DFT results

Formula & Space group & Theory & Result \\
\hline
trigonal C2Nb3ScSn2 & P3m1, trigonal & r²SCAN & nearest neighbours (Nb–C) 2.20 Å; nearest neighbours (Sc–C) 2.27 Å; nearest neighbours (Nb–Sn) 2.98 Å \\
cubic BaK4O12Pu3 & Im-3m, cubic & r²SCAN & nearest neighbours (Pu–O) 1.87 Å; nearest neighbours (Ba–O) 2.50 Å; nearest neighbours (K–O) 3.09 Å \\
trigonal AcFeO6Po & P-31c, trigonal & r2SCAN+U & nearest neighbours (Fe–O) 2.03 Å; nearest neighbours (Po–O) 2.04 Å; nearest neighbours (Ac–O) 2.55 Å \\
ScMg3Zn4 & I4/mmm & r²SCAN & nearest neighbours (Mg–Zn) 2.83 Å; nearest neighbours (Sc–Zn) 2.83 Å \\